Computed values

Task: estimate the MS2 result for a neutral Sb-on-Al antisite in GaAlPSb in R3m (28-atom cell).
Answer: electronic density of states near the Fermi level (within about 0.4 eV) 0.086 states/eV per atom

Q: What does LDA give for a W dopant on a vanadium site in VTaC2 in #166 (dopant: W, 25%)?
A: The electronic density of states near the Fermi level (within about 0.4 eV) is 0.403 states/eV per atom.

Q: What does r2SCAN give for a neutral vacancy on the Al sublattice (next to 7 Al and 5 Cu) in Cu3Al4 in #12 (supercell of 35 atoms)?
A: The electronic density of states near the Fermi level (within about 0.4 eV) is 0.328 states/eV per atom.

Task: estimate the PBEsol result for B1 ZrC.
Answer: electronic density of states near the Fermi level (within about 0.4 eV) 0.166 states/eV per atom

Q: What does optB88-vdW give for a Pd dopant on a Ni site (next to 1 Ge, 6 Ni and 6 Si) in ordered NiGe0.25Si0.75 in #146 (dopant: Pd, 6.25%)?
A: The electronic density of states near the Fermi level (within about 0.4 eV) is 0.390 states/eV per atom.

Task: estimate the PBE result for L10 NiFe in #123.
Answer: electronic density of states near the Fermi level (within about 0.4 eV) 0.765 states/eV per atom, spin polarisation in the vicinity of the Fermi level -40.50 % and maximum site-projected spin moment 2.635 Bohr magnetons
In experiments on Fe0.5Ni0.5 (alloy, Fm-3m), the ordered moment is 2.6 μB (for Fe, neutron diffraction and magnetometry).

Q: What does r2SCAN give for TiWTa4Al18 in #65?
A: The electronic density of states near the Fermi level (within about 0.4 eV) is 0.187 states/eV per atom.

Q: What does r2SCAN give for TaTiSe4 in P-6m2?
A: The electronic density of states near the Fermi level (within about 0.4 eV) is 0.545 states/eV per atom.

Q: What does PBEsol give for ordered Pd3PtGe0.5Si3.5 in #6?
A: The electronic density of states near the Fermi level (within about 0.4 eV) is 0.287 states/eV per atom and the mixing enthalpy with respect to Pm Pt8GeSi7 and Pm Pd8GeSi7 is -8.758 meV atom⁻¹.

Q: What does r2SCAN give for La4MnFeCo2Si4 in #121?
A: The electronic density of states near the Fermi level (within about 0.4 eV) is 0.637 states/eV per atom.

Q: What does PBEsol give for MgHfRe2Fe2 in #6?
A: The electronic density of states near the Fermi level (within about 0.4 eV) is 0.906 states/eV per atom, the spin polarisation in the vicinity of the Fermi level is -4.19 % and the maximum site-projected spin moment is 1.188 Bohr magnetons.

Task: estimate the r2SCAN result for a neutral Mo-on-Be antisite defect (site 1 of 2) in C14 Be2Mo in #194 (supercell of 36 atoms).
Answer: electronic density of states near the Fermi level (within about 0.4 eV) 0.282 states/eV per atom

Task: estimate the PBEsol result for a neutral vacancy on the Ni sublattice in LiAlNi4Se8 in #119 (supercell of 28 atoms).
Answer: electronic density of states near the Fermi level (within about 0.4 eV) 0.605 states/eV per atom

Task: estimate the r2SCAN result for W4MoC5 in Cm.
Answer: electronic density of states near the Fermi level (within about 0.4 eV) 0.159 states/eV per atom

Q: What does r2SCAN give for Sr2TiRuO6 in P4/mmm?
A: The electronic density of states near the Fermi level (within about 0.4 eV) is 0.365 states/eV per atom.

Q: What does PBE give for InGa3PBiSb2 in #8?
A: The electronic density of states near the Fermi level (within about 0.4 eV) is 0.089 states/eV per atom and the mixing enthalpy with respect to R3m InGa3PSb3 and R3m InGa3PBi3 is 4.662 meV atom⁻¹.